Calculated properties

When Al5As3Se3 (space group Pmm2) is calculated with r²SCAN, the volume is 24.1 Å³ per atom.
We ran PET-OMat-S (machine-learned potential) on ZnGePAs (space group R3m) (at a pressure of 2 GPa) and found that its volume is 21.5 Å³ per atom.
We ran GGA-PBEsol on Au2TiHf (space group P4mm) and found that its volume is 17.6 Å³ per atom.
When Ta3N2 (space group R-3c) is calculated with r²SCAN, the volume is 12.3 Å³ per atom.